Computed values

According to r2SCAN, the Si adatom on the Si/Zr-terminated (001) surface of C49 ZrSi2 (ideal cut) (remark: not checked against measurements; uses lower magnetic states in which it wasn't relaxed; this ideal face wouldn't be stable in equilibrium) has an E_f^eff at 300 °C (relative to stoichiometric bulk) of -0.79 eV. At the RPBE level, an Al-site vacancy (V_Al) in cubic Al3Li in Pm-3m (remark: the same calculation in r2SCAN missed its lab check on diffusion in compounds; its lowest form is Li vacancy plus Li on Al's site) shows a defect formation energy (effective), E_f^eff, for the on-stoichiometry crystal at 300 °C of 0.82 eV. At the PBEsol level, the Sc vacancy on Al-terminated L12 Al3Sc(110) (ideal cut, lowest-energy termination) (remark: not checked against measurements) shows an E_f^eff at 300 °C (relative to stoichiometric bulk) of 1.15 eV. At the RPBE level, Al_Cu–V_Cu defect complex in monoclinic CuAl in C2/m (cell with β = 125°) (remark: the same calculation in r2SCAN missed its lab check on diffusion in compounds) shows a defect formation energy (effective), E_f^eff, for the on-stoichiometry crystal at 300 °C of 0.67 eV. According to RPBE, a single silicon adatom on the silicon/titanium-terminated (10-10) face of Mn5Si3-structured Ti5Si3 (ideal cut, lowest-energy termination) (remark: not checked against measurements; a lower form of the defect may exist) has an E_f^eff at 300 °C (relative to stoichiometric bulk) of 1.88 eV. At the PBEsol level, a single Rh vacancy on Si-terminated RhSi(001) (MnP type) (ideal cut, lowest-energy termination) (remark: not checked against measurements; may depend on the cell's size; may not be converged with the cell's size; this ideal face wouldn't be stable in equilibrium) shows an E_f^eff at 300 °C (relative to stoichiometric bulk) of -0.20 eV. According to RPBE, interstitial Al in Al5W in P6322 (remark: not checked against measurements) has a defect formation energy (effective), E_f^eff, for the on-stoichiometry crystal at 300 °C of 4.32 eV. At the PBEsol level, a Mo-site vacancy (V_Mo) in cubic Mo3Si in Pm-3n (remark: the same calculation in r2SCAN missed its lab check on diffusion in compounds) shows a defect formation energy (effective), E_f^eff, for the on-stoichiometry crystal at 300 °C of 2.13 eV. According to RPBE, V_La–V_Si complex in tetragonal LaSi2 in I4_1/amd (remark: the same calculation in r2SCAN missed its lab check on diffusion in compounds) has a defect formation energy (effective), E_f^eff, for the on-stoichiometry crystal at 300 °C of 1.42 eV. At the r2SCAN level, an Al-site vacancy (V_Al) in cubic ScAl in Pm-3m (remark: this method missed its lab check on diffusion in compounds) shows a defect formation energy (effective), E_f^eff, for the on-stoichiometry crystal at 300 °C of 0.94 eV. At the RPBE level, Ni_Al–V_Al defect complex in trigonal Ni2Al3 in P-3m1 (remark: the same calculation in r2SCAN missed its lab check on diffusion in compounds; its lowest form is Ni vacancy plus 2 × Ni on Al's site) shows a defect formation energy (effective), E_f^eff, for the on-stoichiometry crystal at 300 °C of 4.61 eV. According to RPBE, the Al vacancy on Al/V-terminated D022 Al3V(112) (ideal cut) (remark: not checked against measurements; its lowest form is V vacancy plus V on Al's site; uses lower magnetic states in which it wasn't relaxed; this ideal face wouldn't be stable in equilibrium) has an E_f^eff at 300 °C (relative to stoichiometric bulk) of 1.14 eV. At the RPBE level, the vanadium adatom on the silicon-terminated (10-10) face of C40-phase VSi2 (top atoms shifted to the lowest form found in the cut's own cell) (remark: not checked against measurements; its lowest form is Si vacancy plus Si adatom plus V adatom; uses lower magnetic states in which it wasn't relaxed; this form of the face wouldn't be stable in equilibrium) shows an E_f^eff at 300 °C (relative to stoichiometric bulk) of 0.89 eV. At the r2SCAN level, the Ta adatom on Si-terminated C40 TaSi2(10-10) (top atoms shifted to the lowest form found in the cut's own cell) (remark: not checked against measurements; its lowest form is Ta on Si's site plus Si adatom; uses lower magnetic states in which it wasn't relaxed; this form of the face wouldn't be stable in equilibrium) shows an E_f^eff at 300 °C (relative to stoichiometric bulk) of 1.72 eV. At the r2SCAN level, the Hf vacancy on Si-terminated C49 HfSi2(021) (ideal cut) (remark: not checked against measurements; its lowest form is Si vacancy plus Hf vacancy plus Si adatom; a lower form of the defect may exist; another, rearranged cut of this plane is lower; this ideal face wouldn't be stable in equilibrium) shows an E_f^eff at 300 °C (relative to stoichiometric bulk) of 0.98 eV. At the RPBE level, the Si vacancy on Sc/Si-terminated CrB-type ScSi(010) (ideal cut, lowest-energy termination) (remark: not checked against measurements; uses lower magnetic states in which it wasn't relaxed) shows an E_f^eff at 300 °C (relative to stoichiometric bulk) of 1.73 eV.